Computed values

When Cu₂CdSnO₄ [No. 44] is calculated with SevenNet-0 (machine-learned potential) (remark: not the ground state), the formation energy is -0.76 eV per atom.
We ran LDA on CsNa4Cl5 [Immm] and found that its formation energy is -1.93 eV per atom.